According to r2SCAN+rVV10, Cl substituting for Al at the coincidence interface of NiAl(110) with two sheets of graphene (most stable site, one solute atom per 1.04 nm², matched at 9:20 surface cells, rotated by 30°, graphene strained by 0.8% and -1.2%) (remark: an idealized interface, with no sites tried inside the graphene) has a shortest Cl-Al distance from the solute of 2.30 Å, a shortest Cl-Ni distance from the solute of 2.35 Å, a shortest Cl-C distance from the solute of 3.08 Å, a Bader charge of the Cl solute of -0.74 e and a Voronoi volume of the Cl solute of 19.6 Å³.